Task: estimate the v2-sregTM result for the (110) surface of HfRhPdSn (space group F-43m) (6.9 Å film).
Answer: theoretical band gap 0.0 eV

Task: estimate the HSE12s result for RuPt2Ni2Al5 (space group P4mm).
Answer: density of states within about 0.4 eV of the Fermi level 0.267 states/eV per atom

Task: estimate the r2SCAN result for the (101) facet of strontium gallium oxide Sr3Ga2O6 (space group I4/mmm, tetragonal) (3.8 Å thin film).
Answer: theoretical smallest direct gap 2.551 eV

Task: estimate the HSE06 result for CsAlTe2 (space group I4/mcm).
Answer: energy of formation -0.9 eV per atom